{"formula": "Li2PbTa2O7", "sg": "I4/mmm", "xc": "SevenNet-0 (machine-learned potential)", "formation energy [eV/atom]": -2.48}
{"formula": "molybdenum titanium nitride Mo2Ti3N5", "sg": "I4/mmm", "xc": "DFT-r2SCAN", "computed band gap [eV]": 0.00}
{"formula": "GeC3", "sg": "P-4m2", "xc": "rev-vdW-DF2", "bulk modulus [GPa]": 248}
{"formula": "barium manganate(V) (Ba3Mn2O8)", "sg": "R-3m", "xc": "RPBE", "computed band gap [eV]": 1.20}